cubic FeSi2 (iron disilicide) (space group Fm-3m); HSE06; calculated energy gap 0.00 eV; vs experiment: FeSi2 (β, Cmce): band gap 0.85 eV (direct, approximate)
rhombohedral Si9C7 (space group R3m), pressure: 1 GPa; GFN1-xTB (tight binding); calculated energy gap 0.00 eV
tetragonal Mg2SnS4 (space group I-42m); GW (G₀W₀@r²SCAN); calculated energy gap 4.39 eV; vs experiment: Mg2SnS4 (orthorhombic, Pnma): band gap 2.05 eV (approximate)
Rb2HgSe2 (space group C2/m); GW (G₀W₀@HSE06); calculated energy gap 3.40 eV